| compound | space group | functional | atomic volume [Å3/atom] |
|---|---|---|---|
| Ag3S2 | Fdd2 | DFT (r2SCAN) | 20 |
| NpPO4 | P21/c | DFT (r2SCAN) | 13 |
| AuRhTi4 | P4/mmm | DFT (r2SCAN) | 16 |
| Eu2CaTeO6 | R-3 | DFT (r2SCAN) | 14 |
| Be2ZnNa2O4 | C2/m | DFT (r2SCAN) | 10 |
| Ge2IrTe2Se2 | C2/m | r²SCAN+rVV10 | 24 |
| Mg2CuAu4Sn | R-3m | DFT (r2SCAN) | 18 |
| Au5Rh2La5 | C2/m | DFT (r2SCAN) | 25 |
| Pu2HgCuO8 | P2/m | r²SCAN+U | 14 |
| PdNiCuSe4 | Imma | DFT (r2SCAN) | 19 |
| Au3K2RbP2 | R-3m | r²SCAN+rVV10 | 26 |
| IrNpCu2O8 | Cmmm | r²SCAN+U | 12 |